Simulation summary

## atomic H adsorbed on Si-terminated NiSi2(111) precovered with 15.6 Si per nm², 1.15 nm² cell
rev-vdW-DF2 results
d(H_ads–Si_surf), shortest: 1.51 Å